In2Pd3Zn2 (C2/m) / r²SCAN / electrons per atom (filled shells, Pd 4d): 9.4 / band centre from the Fermi level (filled shells, Pd 4d): -3.31 eV / electrons per atom (filled shells, Zn 3d): 10 / band centre from the Fermi level (filled shells, Zn 3d): -7.56 eV / electrons per atom (filled shells, In 5s): 1.2 / band centre from the Fermi level (filled shells, In 5s): -6.29 eV
Ge4Ni15Sc (P4/mmm) / r²SCAN / electrons per atom (filled shells, Sc 3d): 2.1 / band centre from the Fermi level (filled shells, Sc 3d): -2.60 eV / electrons per atom (filled shells, Ni 3d): 8.9 / band centre from the Fermi level (filled shells, Ni 3d): -1.96 eV / electrons per atom (filled shells, Ge 4s): 1.5 / band centre from the Fermi level (filled shells, Ge 4s): -9.82 eV
La6Ge2NS (P21/c) / r2SCAN+rVV10 / electrons per atom (filled shells, La 5d): 1.9 / band centre from the Fermi level (filled shells, La 5d): -1.95 eV / electrons per atom (filled shells, La 4f): 0.2 / band centre from the Fermi level (filled shells, La 4f): -1.75 eV / electrons per atom (filled shells, Ge 4s): 1.4 / band centre from the Fermi level (filled shells, Ge 4s): -7.86 eV
La6PaO12 (R-3) / r²SCAN / electrons per atom (filled shells, Pa 5f): 1.5 / band centre from the Fermi level (filled shells, Pa 5f): -1.26 eV / electrons per atom (filled shells, O 2p): 4.7 / band centre from the Fermi level (filled shells, O 2p): -1.37 eV
GaNi4Pt2 (P1) / r²SCAN / electrons per atom (filled shells, Ga 4p): 2.6 / band centre from the Fermi level (filled shells, Ga 4p): -4.55 eV
HfVAl (Amm2) / r²SCAN / electrons per atom (filled shells, Hf 5d): 3.0 / band centre from the Fermi level (filled shells, Hf 5d): -1.61 eV / electrons per atom (filled shells, V 3d): 3.9 / band centre from the Fermi level (filled shells, V 3d): -1.35 eV / electrons per atom (filled shells, Al 3p): 2.5 / band centre from the Fermi level (filled shells, Al 3p): -2.96 eV
AgIn4SbSe8 (R3m) / r2SCAN+rVV10 / electrons per atom (filled shells, Ag 4d): 9.8 / band centre from the Fermi level (filled shells, Ag 4d): -3.60 eV / electrons per atom (filled shells, In 5s): 1.0 / band centre from the Fermi level (filled shells, In 5s): -6.38 eV / electrons per atom (filled shells, In 5p): 1.6 / electrons per atom (filled shells, Sb 5s): 1.9
SrZrSe3 (Pnma) / r2SCAN+rVV10 / electrons per atom (filled shells, Zr 4d): 2.6 / electrons per atom (filled shells, Se 4p): 4.9 / band centre from the valence band top (filled shells, Se 4p): -2.60 eV
B2Fe2Y (I4/mmm) / r²SCAN / electrons per atom (filled shells, Y 4d): 2.1 / band centre from the Fermi level (filled shells, Y 4d): -3.28 eV / electrons per atom (filled shells, Fe 3d): 6.7 / band centre from the Fermi level (filled shells, Fe 3d): -2.72 eV / electrons per atom (filled shells, B 2p): 2.6 / band centre from the Fermi level (filled shells, B 2p): -3.19 eV
AsBa2Pt8 (Amm2) / r²SCAN / electrons per atom (filled shells, Ba 5p): 6.0 / band centre from the Fermi level (filled shells, Ba 5p): -12.66 eV / electrons per atom (filled shells, Pt 5d): 9.0 / band centre from the Fermi level (filled shells, Pt 5d): -2.98 eV / electrons per atom (filled shells, As 4s): 1.6 / band centre from the Fermi level (filled shells, As 4s): -12.45 eV
Ag2F8LaZn (P-1) / r²SCAN / electrons per atom (filled shells, Ag 4d): 9.6 / band centre from the Fermi level (filled shells, Ag 4d): -1.95 eV / electrons per atom (filled shells, La 5d): 0.9 / band centre from the Fermi level (filled shells, La 5d): -4.72 eV / electrons per atom (filled shells, La 4f): 0.2 / band centre from the Fermi level (filled shells, La 4f): -3.83 eV
AgBi6O20P4 (P-1) / r²SCAN / electrons per atom (filled shells, P 3p): 1.0 / band centre from the valence band top (filled shells, P 3p): -5.31 eV / electrons per atom (filled shells, O 2p): 5.0 / band centre from the valence band top (filled shells, O 2p): -2.98 eV